Computed values

Compound	Symmetry	Method	Result
C6H6Cl2N2OPd	P21/c	r2SCAN+rVV10	average net Bader charge per Pd atom 0.79 e; average net Bader charge per C atom 0.27 e; average net Bader charge per O atom -0.72 e; average net Bader charge per N atom -0.92 e; average net Bader charge per H atom 0.21 e; average net Bader charge per Cl atom -0.56 e
lithium metaniobate (LiNbO3)	R3m	DFT-r2SCAN	average net Bader charge per Li atom 0.92 e; average net Bader charge per Nb atom 2.87 e; average net Bader charge per O atom -1.27 e
In3TeCl7	Cm	r2SCAN+rVV10	average net Bader charge per In atom 1.54 e; average net Bader charge per Te atom -0.41 e; average net Bader charge per Cl atom -0.60 e
Sr2MgNi2	Immm	DFT-r2SCAN	average net Bader charge per Sr atom 1.17 e; average net Bader charge per Mg atom 0.91 e; average net Bader charge per Ni atom -1.63 e
AlMnMg14	P-6m2	DFT-r2SCAN	average net Bader charge per Mg atom 0.62 e; average net Bader charge per Mn atom -3.93 e; average net Bader charge per Al atom -3.23 e
CoFeCrSi	F-43m	DFT-r2SCAN	average net Bader charge per Cr atom 0.77 e; average net Bader charge per Fe atom -0.40 e; average net Bader charge per Co atom -0.37 e; average net Bader charge per Si atom 0.00 e
C20H18N8NiS4	P-1	r2SCAN+rVV10	average net Bader charge per Ni atom 0.54 e; average net Bader charge per C atom 0.27 e; average net Bader charge per N atom -1.08 e; average net Bader charge per H atom 0.18 e; average net Bader charge per S atom -0.14 e
Y3Cu2In9	Immm	DFT-r2SCAN	average net Bader charge per Y atom 1.54 e; average net Bader charge per Cu atom -0.46 e; average net Bader charge per In atom -0.41 e
IrNiS4	P2_1/c	DFT-r2SCAN	average net Bader charge per Ni atom 0.79 e; average net Bader charge per Ir atom 0.62 e; average net Bader charge per S atom -0.35 e
Pu2P3N7	P2_12_12	DFT-r2SCAN	average net Bader charge per Pu atom 2.02 e; average net Bader charge per P atom 3.56 e; average net Bader charge per N atom -2.10 e
SrLi2GeO2S2	C2	DFT-r2SCAN	average net Bader charge per Li atom 0.89 e; average net Bader charge per Sr atom 1.62 e; average net Bader charge per Ge atom 1.92 e; average net Bader charge per O atom -1.44 e; average net Bader charge per S atom -1.22 e
La2YCu2	P4/mbm	DFT-r2SCAN	average net Bader charge per La atom 1.01 e; average net Bader charge per Y atom 0.77 e; average net Bader charge per Cu atom -1.40 e
MoNbTa2S8	Pmm2	r2SCAN+rVV10	average net Bader charge per Ta atom 1.89 e; average net Bader charge per Nb atom 1.70 e; average net Bader charge per Mo atom 1.31 e; average net Bader charge per S atom -0.85 e
ScTe5	Cmcm	r2SCAN+rVV10	average net Bader charge per Sc atom 1.61 e; average net Bader charge per Te atom -0.32 e
AlZnPtSr	R3m	DFT-r2SCAN	average net Bader charge per Sr atom 1.39 e; average net Bader charge per Pt atom -2.72 e; average net Bader charge per Zn atom -0.31 e; average net Bader charge per Al atom 1.63 e
In2MnBiS6	P-1	DFT-r2SCAN	average net Bader charge per Bi atom 1.41 e; average net Bader charge per Mn atom 1.38 e; average net Bader charge per In atom 1.35 e; average net Bader charge per S atom -0.92 e
C18H14N4OS	P2_1	r2SCAN+rVV10	average net Bader charge per C atom 0.22 e; average net Bader charge per H atom 0.10 e; average net Bader charge per O atom -1.23 e; average net Bader charge per N atom -1.10 e; average net Bader charge per S atom 0.31 e
InPd2U2	P4/mbm	DFT-r2SCAN	average net Bader charge per U atom 1.42 e; average net Bader charge per Pd atom -1.23 e; average net Bader charge per In atom -0.37 e
NbVS4	Pm	r2SCAN+rVV10	average net Bader charge per Nb atom 1.81 e; average net Bader charge per V atom 1.48 e; average net Bader charge per S atom -0.82 e
Hf5CrRu4	Pmma	DFT-r2SCAN	average net Bader charge per Hf atom 1.45 e; average net Bader charge per Cr atom -0.79 e; average net Bader charge per Ru atom -1.61 e
Sn2In2Ba2As	C2/m	DFT-r2SCAN	average net Bader charge per Ba atom 1.25 e; average net Bader charge per In atom 0.13 e; average net Bader charge per Sn atom -0.67 e; average net Bader charge per As atom -1.42 e
K2LiBaBr5	Cmc21	r2SCAN+rVV10	average net Bader charge per K atom 0.84 e; average net Bader charge per Li atom 0.90 e; average net Bader charge per Ba atom 1.57 e; average net Bader charge per Br atom -0.83 e
IrLaF6	Fm-3m	DFT-r2SCAN	average net Bader charge per La atom 2.40 e; average net Bader charge per Ir atom 1.82 e; average net Bader charge per F atom -0.70 e
Y2SiBr2	P-3m1	r2SCAN+rVV10	average net Bader charge per Y atom 1.81 e; average net Bader charge per Si atom -2.10 e; average net Bader charge per Br atom -0.76 e